DFT results

Formula, Symmetry, System, Method, Result
monoclinic Nb2TaNa2KO9, "Pm, monoclinic", -, PBEsol, theoretical band gap 1.9 eV
orthorhombic W2Nb, "Fmmm, orthorhombic", "(010) surface, t_film = 9.1 Å", MACE-MPA-0 (machine-learned potential), surface energy γ 3.0 J m⁻²
D024 Pd3Ti, "P6_3/mmc, hexagonal", "(0001) surface, t_film = 11.3 Å", PBE, average nearest-neighbor distance ⟨dNN⟩ 2.647 Å; slab thickness between the outermost nuclei 9.088 Å; smallest interatomic separation 2.594 Å
β-Li3PO4, Pmn21, "N substituting for O (site 2 of 3), 1 in 16", PBEsol, substitutional energy 5.4 eV
PdNiGe2, Pmn21, "(100) surface, 5.4 Å film", PBE, DOS within ~0.2 eV of EF 0.456 states/eV per atom
trigonal PtSeTe, "P-3m1, trigonal", "(11-20) surface, t_film = 5.9 Å", PBE, average nearest-neighbor distance ⟨dNN⟩ 2.567 Å; slab thickness between the outermost nuclei 3.843 Å; smallest interatomic separation 2.444 Å
pyrite-type SiAs2, Pa-3, "neutral Si interstitial, 24-atom cell, As-rich", PET-OMat-S (machine-learned potential), defect formation enthalpy ΔHf 1.6 eV
SnSi2CGe2, Imm2, "(100) surface, 5.6 Å film", PBEsol, DOS within ~0.2 eV of EF 0.304 states/eV per atom
TiTa7Al2C6, P3m1, -, r2SCAN+rVV10, DOS within ~0.4 eV of EF 0.244 states/eV per atom
In6Se3Te2S, Cm, -, PET-OMat-S+D3(BJ) (machine-learned potential), bulk modulus K 26 GPa
WC-type niobium nitride, "P-6m2, hexagonal", "neutral H in an interstitial position, N-rich case, periodic cell with 36 atoms", PET-MAD-S 1.6 (machine-learned potential), defect formation enthalpy ΔHf 0.8 eV
tetragonal niobium arsenide (NbAs), "I4_1md, tetragonal", "(110) surface, t_film = 4.9 Å", PET-OMat-S (machine-learned potential), surface energy γ 1.5 J m⁻²